First-principles data

| crystal | case | theory | remark | result |
|---|---|---|---|---|
| Si0.75Ge0.25(001)-2×1 with H surface coverage, in-plane lattice constant fixed to that of Si (ε = −1.0%) | reaction Si2H6(g) + H* → SiH3* + SiH4(g) (exchange with a surface group; the molecule's Si atom gives one of its own H atoms to the leaving group, and takes the surface's) at a surface Si atom, periodic surface cell, 2.36 nm² | transition-state theory on ωB97M-V//r2SCAN+rVV10 with a CCSD(T) cluster correction | not checked against measurements; one random arrangement of the alloy | log10 of the rate coefficient in s⁻¹ for crossing the barrier out of the adsorbed state at 800 °C 3.2; log10 of the rate coefficient in s⁻¹ for crossing the barrier out of the adsorbed state at 1000 °C 4.7 |
| O vacancy near the monoclinic-HfO2(001)/amorphous-SiO2 interface | at a depth of 0.6 Å in amorphous SiO2 from interface 2, with 1 Hf and 1 Si nearest neighbors | DFT-r2SCAN | one site in one model; not converged with the cell's size; the same calculation in HSE06 missed its lab check | height of the +2/0 charge-state transition level above the valence band maximum of monoclinic HfO2 2.81 eV |